DFT results

Q: What does r²SCAN give for LaBiGa<sub>2</sub>O<sub>6</sub> (space group Cmc2<sub>1</sub>)?
A: The modulus of rigidity (G) is 61 GPa and the Young's modulus is 155 GPa.

Task: estimate the PBEsol result for Zn<sub>3</sub>Ga<sub>6</sub>SnGe<sub>2</sub>As<sub>3</sub>P<sub>9</sub> (space group Cm).
Answer: bulk modulus B<sub>0</sub> 78 GPa

Task: estimate the PBEsol result for ScVFe<sub>2</sub> (space group Fm-3m) (compare: elements).
Answer: V<sub>PBEsol</sub> 12.61 Å3/atom, energy of formation ΔE<sub>f</sub> (GGA-PBEsol) -0.131 eV atom⁻¹ and highest PBEsol on-site magnetic moment 0.00 μB

Task: estimate the r2SCAN+U result for Ba<sub>8</sub>MgMn<sub>3</sub>O<sub>12</sub> (space group Pm).
Answer: mass per unit volume 5.81 g cm⁻³ and signed distance to the hull of all other phases (positive above) 48 meV per atom